{"formula": "B1 LiH", "xc": "mBJ", "computed minimum direct band gap [eV]": 4.785}